1. ZrHf2SSe5 in P3m1, -1% uniaxial strain along [11-20]: r2SCAN0 calculated bandgap energy 1.83 eV
2. triclinic Ta2W2Ti in P-1: PBEsol+DMFT calculated bandgap energy 0.00 eV